First-principles data

compound  case  method  remark  result
TiN (100), bare  reaction [C7H6O]* + Ru(tmm)(CO)3 → [C7H6O]Ru(tmm)(CO)2* + CO (Ru(tmm)(CO)3 = tricarbonyl(trimethylenemethane)ruthenium) at a full inhibitor layer of benzaldehyde (bound by benzaldehyde → benzaldehyde*; 2.2 per nm²), less one molecule per cell,, A = 1.78 nm², P = 10 Pa  transition-state theory on rev-vdW-DF2//r2SCAN+rVV10  not checked against measurements; from a constrained structure, not a true saddle; the separated products may be too high; with estimated vibrations  log10 of the net rate per site in s⁻¹, ignoring competing reactions (150 °C) -11.1; log10 of the net rate per site in s⁻¹, ignoring competing reactions (250 °C) -9.4; log10 of the net rate per site in s⁻¹, ignoring competing reactions (350 °C) -8.3
bare Cu(111)  reaction Ru(EtCp)(dmpd) → C14H19Ru* + H* (by C-H scission; Ru(EtCp)(dmpd) = (2,4-dimethylpentadienyl)(ethylcyclopentadienyl)ruthenium) at a full inhibitor layer of 3-hexyne (bound by hexyne → C6H9* + ½ H2; 2.7 per nm²), 1.48 nm² cell, gas at 10 Pa  transition-state theory on rev-vdW-DF2//r2SCAN+rVV10  not checked against measurements; a product has no bond to the surface, and might desorb; an unconfirmed saddle; assumes that the H is carried off; the inhibitors move aside, over an unknown barrier; with estimated vibrations  log10 of the net rate per site in s⁻¹, ignoring competing reactions (150 °C) -15.5; log10 of the net rate per site in s⁻¹, ignoring competing reactions (250 °C) -12.7; log10 of the net rate per site in s⁻¹, ignoring competing reactions (350 °C) -10.8
pristine Mo(110)  reaction InCp → C5H4In* + H* (by C-H scission; InCp = (cyclopentadienyl)indium) at a full inhibitor layer of butanethiol (bound by BuSH → C4H9S* + ½ H2; 5.9 per nm²), A = 1.54 nm², P = 10 Pa  transition-state theory on rev-vdW-DF2//r2SCAN+rVV10  not checked against measurements; from a constrained structure, not a true saddle; the inhibitors move aside, over an unknown barrier; the top may be a constrained point on the way into the layer; with estimated vibrations  log10 of the net rate per site in s⁻¹, ignoring competing reactions (150 °C) -36.5; log10 of the net rate per site in s⁻¹, ignoring competing reactions (250 °C) -29.6; log10 of the net rate per site in s⁻¹, ignoring competing reactions (350 °C) -24.8
Ru(0001) with 1 ML of H in fcc hollow sites  reaction Hf(MeCp)2Me(OMe) → C14H19HfO* + H* (by C-H scission; Hf(MeCp)2Me(OMe) = methoxo(methyl)bis(methylcyclopentadienyl)hafnium), A = 1.01 nm², P = 10 Pa  transition-state theory on optB88-vdW//r2SCAN+rVV10  r2SCAN+rVV10 missed its lab check on sticking probabilities; another reaction may be faster; assumes that the H is carried off; crowded by its periodic images  log10 of the net rate per site in s⁻¹, ignoring competing reactions (150 °C) -9.8; log10 of the net rate per site in s⁻¹, ignoring competing reactions (250 °C) -8.3; log10 of the net rate per site in s⁻¹, ignoring competing reactions (350 °C) -7.3; log10 of the net rate per site in s⁻¹, ignoring competing reactions (450 °C) -6.5
pristine W(110)  reaction Hf(OiPr)4 → Hf(OiPr)3* + OiPr* (Hf(OiPr)4 = tetraisopropoxohafnium) at a full inhibitor layer of aniline (bound by aniline → C6H6N* + ½ H2; 2.7 per nm²), A = 1.48 nm², P = 10 Pa  transition-state theory on optB88-vdW//r2SCAN+rVV10  not checked against measurements; the product can fall back, so it assumes a further step that takes 1 s; with estimated vibrations  log10 of the net rate per site in s⁻¹, ignoring competing reactions (150 °C) -12.8; log10 of the net rate per site in s⁻¹, ignoring competing reactions (250 °C) -12.2; log10 of the net rate per site in s⁻¹, ignoring competing reactions (350 °C) -13.2
amorphous WO₃ with 4.1 × 10¹⁴ OH/cm² (model of W native oxide)  reaction [C2H5O]* + MoCl5 → Cl* + [C2H5O]MoCl4 at a full inhibitor layer of ethanol (bound by EtOH + OH* → C2H5O* + H2O; 3.4 per nm²), A = 1.46 nm², P = 10 Pa  transition-state theory on HSE06-D3(BJ)//r2SCAN+rVV10  not checked against measurements; a higher saddle may lie on the way; an unconfirmed saddle; one patch of a glass that a learned potential made; with estimated vibrations  log10 of the net rate per site in s⁻¹, ignoring competing reactions (250 °C) -12.7; log10 of the net rate per site in s⁻¹, ignoring competing reactions (400 °C) -10.0; log10 of the net rate per site in s⁻¹, ignoring competing reactions (550 °C) -8.2
amorphous HfO₂ with 6.7 OH/nm²  reaction O-H* + Hf(NMe2)4 → O-Hf(NMe2)3* + HNMe2 (Hf(NMe2)4 = tetrakis(dimethylamido)hafnium) at a full inhibitor layer of 1-octanethiol (bound by OctSH + OH* → C8H17S* + H2O; 4.2 per nm²), less one molecule per cell,, A = 1.19 nm², P = 10 Pa  transition-state theory on r2SCAN+rVV10  not checked against measurements; a surface atom is drawn up, over an unknown barrier; an unconfirmed saddle; one patch of a glass that a learned potential made; the separated products may be too high; with estimated vibrations  log10 of the net rate per site in s⁻¹, ignoring competing reactions (150 °C) -18.2; log10 of the net rate per site in s⁻¹, ignoring competing reactions (250 °C) -15.8; log10 of the net rate per site in s⁻¹, ignoring competing reactions (350 °C) -14.1
amorphous Si₃N₄ film surface with NH₂ and NH site densities of 4.3 and 4.3 nm⁻², respectively  reaction Mo(CO)6 → Mo(CO)5* + CO at a full inhibitor layer of octylphosphonic acid (bound by OctPO3H2 + NH2* → PC8H18O3* + NH3; 4.3 per nm²), A = 1.16 nm², P = 10 Pa  transition-state theory on ωB97M-V//r2SCAN+rVV10  not checked against measurements; from a constrained structure, not a true saddle; its edge-sharing tetrahedra may be unusually reactive; one patch of a glass that a learned potential made; other bonds change too; the final products' energy is unknown; the slab has a lower form; with estimated vibrations  log10 of the net rate per site in s⁻¹, ignoring competing reactions (150 °C) -93.3; log10 of the net rate per site in s⁻¹, ignoring competing reactions (250 °C) -75.6; log10 of the net rate per site in s⁻¹, ignoring competing reactions (350 °C) -63.5
Si0.5Ge0.5(100)-(2×1), with one Cl on each dimer atom  reaction PH2(tBu) → PH(tBu)* + H* (PH2(tBu) = (tert-butyl)phosphine), 1.22 nm² cell, gas at 10 Pa  transition-state theory on rev-vdW-DF2//r2SCAN+rVV10  this method missed its lab check on sticking probabilities; a lower, reacted state exists; one random arrangement of the alloy; the product can fall back, so it assumes a further step that takes 1 s; with estimated vibrations  log10 of the net rate per site in s⁻¹, ignoring competing reactions (150 °C) -17.6; log10 of the net rate per site in s⁻¹, ignoring competing reactions (250 °C) -16.7; log10 of the net rate per site in s⁻¹, ignoring competing reactions (350 °C) -16.1; log10 of the net rate per site in s⁻¹, ignoring competing reactions (450 °C) -15.7
amorphous SiO2 with 4.1 OH per nm²  reaction Mo(MeCp)(CO)2(NO) → Mo(MeCp)(CO)(NO)* + CO (Mo(MeCp)(CO)2(NO) = dicarbonyl(methylcyclopentadienyl)(nitrosyl)molybdenum) at a full inhibitor layer of (dimethylamino)trimethylsilane (bound by SiMe3(NMe2) + H* → SiC3H9* + C2H7N; 2.8 per nm²), 1.45 nm² cell, gas at 10 Pa  transition-state theory on r2SCAN+rVV10  not checked against measurements; one patch of a glass that a learned potential made; the slab has a lower form; with estimated vibrations  log10 of the net rate per site in s⁻¹, ignoring competing reactions (150 °C) -24.1; log10 of the net rate per site in s⁻¹, ignoring competing reactions (250 °C) -19.9; log10 of the net rate per site in s⁻¹, ignoring competing reactions (350 °C) -17.0
bare cubic TaN(100), distorted  reaction Ru(EtCp)(NC4H4) → Ru(NC4H4)* + EtCp* (Ru(EtCp)(NC4H4) = (ethylcyclopentadienyl)(pyrrolyl)ruthenium), 1.54 nm² cell, gas at 10 Pa  transition-state theory on rev-vdW-DF2//r2SCAN+rVV10  this method missed its lab check on sticking probabilities; a higher saddle may lie on the way; a structure isn't fully relaxed; crowded by its periodic images; its electronic state is in doubt; the adsorbed molecule has a nearly broken bond; the ideal slab's distortion is peculiar to this cell; the product can fall back, so it assumes a further step that takes 1 s; with estimated vibrations  log10 of the net rate per site in s⁻¹, ignoring competing reactions (150 °C) -8.6; log10 of the net rate per site in s⁻¹, ignoring competing reactions (250 °C) -7.0; log10 of the net rate per site in s⁻¹, ignoring competing reactions (350 °C) -5.9; log10 of the net rate per site in s⁻¹, ignoring competing reactions (450 °C) -5.1
hydroxylated (0001) surface of wurtzite ZnO with 5.6 bridging OH groups per nm²  reaction O-[C3H9Si]* + HfCl4 → O-HfCl3* + [C3H9Si]Cl at a full inhibitor layer of (dimethylamino)trimethylsilane (bound by SiMe3(NMe2) + H* → SiC3H9* + C2H7N; 2.8 per nm²), less one molecule per cell,, A = 1.44 nm², P = 10 Pa  transition-state theory on HSE06-D3(BJ)//r2SCAN+rVV10  not checked against measurements; an unconfirmed saddle; other bonds change too; the polar slab has an unscreened field; with estimated vibrations  log10 of the net rate per site in s⁻¹, ignoring competing reactions (150 °C) -17.2; log10 of the net rate per site in s⁻¹, ignoring competing reactions (250 °C) -11.4; log10 of the net rate per site in s⁻¹, ignoring competing reactions (350 °C) -7.5